First-principles data

## GeSb₂Te₄, free-standing 2D crystal
DFT (LDA) results
remark: doubtful
ionization energy: 4.74 eV

## AlGe₂S₅Sb, free-standing 2D crystal, -0.8% biaxial strain in its plane
DFT-PBE results
remark: doubtful
ionization energy: 4.71 eV

## InSbSTe2, sheet
DFT-PBE results
remark: doubtful
ionization energy: 5.85 eV

## BiSbSe2Te, sheet, -2% biaxial strain in its plane
PBE0@PBE results
ionization energy: 6.09 eV